Computed values

We ran SG4 on SrRhBi (100) in P2_1/m (d_slab = 10.9 Å) and found that its work function is 2.97 eV.
We ran HSE06 on a slab model of the (11-20) surface of BaRhCu2 (about 8 Å thick, orientation given in the ordered crystal's axes, with nickel in place of the outermost copper) (remark: doubtful: the run may have ended in a false, metastable or unconverged electronic or spin state) and found that its work function is 3.00 eV.
We ran HSEsol on the (11-20) surface of MgV4GaC2 in P-6m2 (4.4 Å film) and found that its work function is 3.87 eV.
We ran HSE06 on Ag9Cu (110) in Pmmm (d_slab = 4.6 Å) and found that its work function is 4.54 eV.
When ZrTi4Co (101) in P4/mmm (d_slab = 11.4 Å) is calculated with r2SCAN, the work function is 3.46 eV.
We ran r2SCAN+SOC on MoPd7 (100) in I4/mmm (d_slab = 5.8 Å) and found that its work function is 4.80 eV.
We ran PBEsol on the (110) surface of NbPdGa in I4mm (12.3 Å film) and found that its work function is 4.34 eV.
We ran r2SCAN on the (110) surface of HgTl in Pm-3m (8.0 Å film) and found that its work function is 3.79 eV.
We ran PBEsol on TiCu2Al4 (11-20) in R3m (d_slab = 4.2 Å) and found that its work function is 4.17 eV.
When a slab model of the (100) surface of Ba6CaMg (film thickness ca. 10 Å, Miller indices {110} in the underlying tetragonal lattice, Li substitution at the outermost Ca positions) is calculated with r2SCAN, the work function is 2.38 eV.
When ZrTaC (110) in C2/m (d_slab = 6.1 Å) is calculated with r2SCAN, the work function is 2.92 eV.
We ran LDA on a two-dimensional structure of Hf3V2S10 in C2/m (2-layer slab) and found that its work function is 6.17 eV.